Task: estimate the PBE0 result for tetragonal tin lead telluride SnPbTe$_{2}$ in P4/mmm, No. 123 (remark: doubtful: it includes the strain energy of another functional's geometry).
Answer: energy of mixing from PbTe and SnTe in the Fm-3m structure 15.18 meV/atom

Task: estimate the PBE result for trigonal IrCuAl intermetallic in P3m1, No. 156.
Answer: density of states within about 0.2 eV of the Fermi level 0.437 states/eV per atom and mean Fermi velocity 5.514 10⁵ m/s

Q: What does PBEsol give for rhombohedral mercury cadmium selenide HgCdSe$_{2}$ in R3m, No. 160 (remark: without LO-TO splitting)?
A: The top optical phonon is 181 cm-1.

Q: What does PBE give for trigonal CHf$_{2}$P in P$\bar{3}$m1, No. 164?
A: The density of states within about 0.2 eV of the Fermi level is 0.514 states/eV per atom, the mean Fermi velocity is 3.377 10⁵ m/s, the shear modulus (Hill average) is 85.35 GPa, the Young's modulus (Hill average) is 221.3 GPa, the elastic constant C11 is 328.3 GPa and the elastic constant C12 is 110.5 GPa.

Task: estimate the PBEsol result for tetragonal As$_{2}$BIn in P$\bar{4}$m2, No. 115.
Answer: elastic constant C44 53.75 GPa, Poisson's ratio (Hill average) 0.278, Vickers hardness (empirical estimate) 6.497 GPa, longitudinal speed of sound in a polycrystal 4.957 km/s, transverse speed of sound in a polycrystal 2.748 km/s and elastic Debye temperature 335.4 K

Task: estimate the LDA result for gamma-titanium monoaluminide in P4/mmm, No. 123 (+3% (001) biaxial strain) (remark: without LO-TO splitting).
Answer: top optical phonon 320 cm-1

Q: What does PET-MAD-S 1.6 (machine-learned potential) give for AuCu3-type In$_{3}$Y in Pm$\bar{3}$m, No. 221 (+1.5% (001) biaxial strain)?
A: The energy relative to the unstrained cell is 2.732 meV/atom and the mean in-plane stress, positive in tension is 1.179 GPa.

Q: What does PBEsol give for cubic ruthenium diselenide (pressure: 3 GPa)?
A: The shear modulus (Hill average) is 106.5 GPa, the Young's modulus (Hill average) is 265.9 GPa, the elastic constant C11 is 369.4 GPa, the elastic constant C12 is 79.28 GPa and the elastic constant C44 is 86.47 GPa.

Q: What does TASK give for double perovskite barium magnesium tungstate?
A: The mean electron mass is 1.26 m_e.

Q: What does MACE-MPA-0 (machine-learned potential) give for cubic B$_{3}$InN$_{4}$ in P$\bar{4}$3m, No. 215 (+1.5% (001) biaxial strain)?
A: The volume is 8.3 Å³/atom.

Q: What does PET-OMAD-S (machine-learned potential) give for Cd3SnS4 in P4/mmm?
A: The elastic constant C44 is 25.00 GPa, the Poisson's ratio (Hill average) is 0.309, the longitudinal speed of sound in a polycrystal is 4.394 km/s, the transverse speed of sound in a polycrystal is 2.309 km/s and the elastic Debye temperature is 280.4 K.

Task: estimate the LDA result for tetragonal Ti$_{2}$CuAl intermetallic in I4/mmm, No. 139 (remark: doubtful: it includes the strain energy of another functional's geometry).
Answer: energy of formation -0.28 eV/atom